Task: estimate the DFT (r2SCAN) result for Ag2MgSnS4 (silver magnesium tin sulfide) in #81.
Answer: crystallographic density Dx 3.30 g cm⁻³ and cohesive energy Ec 3.36 eV per atom

Task: estimate the DFT (r2SCAN) result for Ba3ErMn2O9 (barium erbium manganese oxide) in #194.
Answer: crystallographic density Dx 6.74 g cm⁻³, E_hull (compound itself excluded from the hull) 25 meV atom⁻¹ and DOS at the Fermi level 0.60 per eV per atom

Q: What does r2SCAN+rVV10 give for Zn4BeS5 (zinc beryllium sulfide) in #82?
A: The crystallographic density Dx is 3.93 g cm⁻³, the E_hull (compound itself excluded from the hull) is 8 meV atom⁻¹ and the cohesive energy Ec is 3.62 eV per atom.

Task: estimate the DFT (r2SCAN) result for LiCu3Si in Cmcm.
Answer: crystallographic density Dx 6.50 g cm⁻³, E_hull (compound itself excluded from the hull) 32 meV atom⁻¹, cohesive energy Ec 3.74 eV per atom and DOS at the Fermi level 0.23 per eV per atom

Task: estimate the DFT (r2SCAN) result for cubic perovskite BaNbO3 in Pm-3m.
Answer: crystallographic density Dx 6.70 g cm⁻³, E_hull (compound itself excluded from the hull) -21 meV atom⁻¹ and cohesive energy Ec 6.51 eV per atom

Task: estimate the DFT (r2SCAN) result for Hf2Mo2C3 (hafnium molybdenum carbide) in #12.
Answer: crystallographic density Dx 10.91 g cm⁻³, E_hull (compound itself excluded from the hull) 43 meV atom⁻¹, cohesive energy Ec 7.32 eV per atom and DOS at the Fermi level 0.39 per eV per atom

Q: What does DFT (r2SCAN) give for AuInSe2 in I-42m?
A: The crystallographic density Dx is 6.74 g cm⁻³, the E_hull (compound itself excluded from the hull) is -9 meV atom⁻¹ and the cohesive energy Ec is 3.19 eV per atom.

Q: What does r2SCAN+rVV10 give for RbTbO2 (rubidium terbium oxide) in #166?
A: The crystallographic density Dx is 6.71 g cm⁻³ and the E_hull (compound itself excluded from the hull) is -128 meV atom⁻¹.